Calculated properties

formula	symmetry	system	theory	remark	result
PdFe<sub>5</sub>	Cmmm	-	r2SCAN	-	formation energy 0.0 eV/atom
C<sub>17</sub>H<sub>17</sub>NO<sub>3</sub>	P2<sub>1</sub>/m	-	r2SCAN+rVV10	-	volume 9 Å³/atom
Mg<sub>7</sub>Ca<sub>6</sub>	R-3m	-	r2SCAN	-	elastic constant (C11) 53.6 GPa; elastic constant (C12) 18.2 GPa; elastic constant (C13) 13.6 GPa; elastic constant (C33) 49.7 GPa; elastic constant (C44) 11.3 GPa; elastic constant (C14) 1.6 GPa
C<sub>17</sub>H<sub>16</sub>O<sub>3</sub>	P2<sub>1</sub>	-	r2SCAN+rVV10 shifted to the HSE06 gap	-	refractive index at long wavelengths 1.87; electronic permittivity 3.51; refractive index at 589 nm 2.00; birefringence at long wavelengths 0.517; birefringence at 589 nm 0.693; Abbe number 6.9
Pt<sub>2</sub>Co	I4<sub>1</sub>/amd	-	r2SCAN	-	density 17.5 g/cm³
Ag2TeSe4	Pbam	-	r2SCAN+rVV10	-	theoretical band gap 0.0 eV
Ga<sub>2</sub>CdSeS<sub>3</sub>	P1	-	r2SCAN	-	hole mass (at 19° from c) 0.50 m_e; hole mass (at 15° from b) 1.7 m_e; hole mass (at 19° from the normal to the bc plane) 5.5 m_e
Sc3Ru5Si2	P4/mbm	99Ru Mössbauer spectrum	r2SCAN	-	mean isomer shift against Ru metal -0.29 mm/s
PdAl2	Pnma	-	r2SCAN	metallic, and in good metals electrons carry most of the heat	bulk over shear modulus 2.39; longitudinal sound speed 5.75 km/s; transverse sound speed 2.98 km/s; mean sound speed 3.33 km/s; Debye temperature 403 K; minimum lattice thermal conductivity 1.1 W/(m K)
PuTlNa<sub>2</sub>F<sub>6</sub>	R3	-	r2SCAN	-	electron density of states mass 23 m_e; effective density of conduction states at 300 K 2.7e+21 per cm³; distance to the next conduction band of its spin 0.07 eV; distance to the conduction bottom of the other spin 0.87 eV; hole density of states mass 35 m_e; effective density of valence states at 300 K 5.3e+21 per cm³
calcium monocarbide	C2/m	-	r2SCAN+rVV10	-	interband ε2 (0.5 eV) 16; interband ε2 (0.75 eV) 18; interband ε2 (1 eV) 9.2; interband ε2 (1.25 eV) 4.1; interband ε2 (1.5 eV) 3.7; interband ε2 (2 eV) 3.7
In<sub>3</sub>CuIr<sub>2</sub>La<sub>3</sub>	P-62m	-	r2SCAN	-	formation energy -0.7 eV/atom
AuAgSr<sub>6</sub>	P-31c	-	r2SCAN	-	mean Bader basin volume (Sr) 38.5 Å³; mean Bader basin volume (Ag) 69.0 Å³; mean Bader basin volume (Au) 72.4 Å³
Ga<sub>2</sub>InAg<sub>8</sub>	C2/m	-	r2SCAN	-	elastic constant (C11) 125 GPa; elastic constant (C12) 86.7 GPa; elastic constant (C13) 65.7 GPa; elastic constant (C22) 111 GPa; elastic constant (C23) 88.1 GPa; elastic constant (C33) 134 GPa
ZnMnSe2	P3m1	-	r2SCAN	-	bulk over shear modulus 2.78; longitudinal sound speed 4.20 km/s; transverse sound speed 2.07 km/s; mean sound speed 2.32 km/s; Debye temperature 240 K; minimum lattice thermal conductivity 0.56 W/(m K)
kappa-CoMo<sub>4</sub>Zr<sub>9</sub>	-	-	r2SCAN	-	states at the Fermi level per eV per atom of its element (Zr 4d) 0.77; states at the Fermi level per eV per atom of its element (Mo 4d) 0.75; states at the Fermi level per eV per atom of its element (Co 3d) 0.66